Simulation summary

When ordered CdNSe1.5S1.5 in P1 is calculated with vdW-DF-cx (remark: doubtful: it includes the strain energy of another functional's geometry), the CdNSe3–CdNS3 mixing energy (R-3 endmembers as reference) is -4.854 meV per atom.